YN(100) [Fm-3m]/PrN(100) [Fm-3m] interface by r2SCAN+rVV10 => W_sep 0.671 J/m^2, minimum atom–atom distance between film and substrate 2.57 angstrom, interfacial dipole shift 0.0697 eV
Pd(001) bonded to ZrO2(101) (tetragonal zirconia type) by r2SCAN+rVV10 (remark: this method failed a lab check: a work of adhesion's change between two substrates) => W_sep 1.36 J/m^2, work of adhesion (lesser of the work of separation and twice the metal surface energy) 1.36 J/m^2, Young contact angle θ_Y 110 deg
NiAl(110) bonded to rock salt-structured KBr(001) by r2SCAN+rVV10 => interlayer distance at the interface 3.64 angstrom
KTaO3/LaScO3 on PbSnO3(001) by a dielectric-dependent hybrid + SOC => valence-band edge of KTaO3 above that of LaScO3 0.0891 eV, theoretical energy gap of KTaO3 3.60 eV, theoretical energy gap of LaScO3 6.15 eV
Li2S(110) [Fm-3m]/CsPbBr3(010) [Pnma] junction by r2SCAN+rVV10 with HSE06 band edges => valence-band edge of Li2S above that of CsPbBr3 -0.712 eV, conduction-band edge of Li2S above that of CsPbBr3 1.95 eV
TiN(100) [Fm-3m]/Na2S(111) [Fm-3m] interface by r2SCAN+rVV10 (remark: this method failed a lab check: work of separation) => W_sep 0.374 J/m^2
Sr3Ga2O6 (R3, rhombohedral), carriers: electrons by HSE06 hybrid DFT => HSE06 electron effective mass along the lightest direction 0.41 m_e, largest principal electron effective mass (HSE06) 0.42 m_e, assured conduction-band density of states effective mass at the HSE06 level 0.41 m_e, n-type Fermi surface complexity factor N_v*K* from HSE06 1, assured Fermi surface complexity factor for electrons from HSE06 1, minimum same-k energy spacing from the lowest conduction band to the next near the conduction band minimum in HSE06 1.89 eV
TiN(100) [Fm-3m]/PtP2(100) [Pa-3] by r2SCAN+rVV10 with HSE06 band edges (remark: this method failed a lab check: a barrier's change between two metals on one substrate) => Schottky barrier to the conduction band 1.50 eV, Schottky barrier to the valence band 0.260 eV
film of LuSi on Ge(111) by r2SCAN meta-GGA => specific interfacial energy 0.520 J/m^2
Sr3SnO(100) [Pm-3m]/Cd2GeAs4(001) [Pnma] interface by r2SCAN+rVV10 (remark: this method failed a lab check: work of separation) => W_sep 1.28 J/m^2
Ag(110) [Fm-3m]/BaMg2P2(10-11) [P-3m1] interface, lattice match 3 by r2SCAN+rVV10 (remark: this method failed a lab check: work of separation) => W_sep 1.27 J/m^2
TaO2(110) [P4_2/mnm]/La2SiO5(010) [P2_1/c] interface by r2SCAN+rVV10 (remark: this method failed a lab check: work of separation) => W_sep 1.45 J/m^2
AlGeTe3 (P-31m, trigonal) by r2SCAN+rVV10 => incompressibility 29 GPa
CdZnTe2(100) [P-4m2] [zincblende (110)]/SrSb2O6(10-11) [P-31m] interface by r2SCAN+rVV10 => W_sep 0.457 J/m^2, minimum atom–atom distance between film and substrate 1.89 angstrom, interfacial dipole shift -0.672 eV
Al host with V solute at T = 800 K by r2SCAN meta-GGA => change in crystal volume due to one solute atom -3.06 Å3
P-3m1 Er2O2Se(0001) on I-42d CuGaS2(101) by r2SCAN+rVV10 => W_sep 0.496 J/m^2, minimum atom–atom distance between film and substrate 1.98 angstrom, interfacial dipole shift -0.757 eV
CoAsS(010) [Pca2_1]/Ca3Ti2O7(100) [Cmc2_1] junction by r2SCAN+rVV10 with HSE06 band edges => valence-band edge of CoAsS above that of Ca3Ti2O7 0.194 eV, conduction-band edge of CoAsS above that of Ca3Ti2O7 -2.05 eV
In(101) [I4/mmm]/Pd3S(001) [Cmcm] interface by r2SCAN+rVV10 => minimum atom–atom distance between film and substrate 2.63 angstrom
BaZnO2(02-21) slab (P3_121, trigonal) by r2SCAN meta-GGA => surface energy σ 0.91 J/m^2
WTeS/MoSeTe heterobilayer by r2SCAN+rVV10 => adhesion energy 18.0 meV/Å², van der Waals gap 3.63 angstrom, dipole-induced potential step at the interface 0.140 eV
Nb4O5 (Cmmm) by r2SCAN meta-GGA (remark: the crystal is unstable) => energy liberated by reaction with solid Al 2.61 eV per Al atom
Pm-3m TmIn3(110) on I4/m Hf5Te4(100) by r2SCAN+rVV10 => W_sep 1.15 J/m^2, minimum atom–atom distance between film and substrate 2.80 angstrom, work function difference (TmIn3 minus Hf5Te4) 0.248 eV
NaCl(100) [Fm-3m]/LiF(100) [Fm-3m] interface, lattice match 2 by r2SCAN+rVV10 => W_sep 0.235 J/m^2, minimum atom–atom distance between film and substrate 2.57 angstrom, interfacial dipole shift 0.0830 eV
Al(110) [Fm-3m]/Zr9S2(110) [I4_1/amd] interface by r2SCAN+rVV10 => W_sep 3.52 J/m^2, minimum atom–atom distance between film and substrate 2.66 angstrom, work function difference (Al minus Zr9S2) 0.647 eV